Calculated properties

Formula; System; Theory; Remark; Most negative segregation energy among the sites, from the most stable site in bulk Mo (negative = attractive) [eV]
symmetric Σ17 (530)[001] tilt boundary in bcc Mo with Mg atoms at the interface; 1.15 solutes per nm² of boundary; r²SCAN; this method missed its lab check; -0.36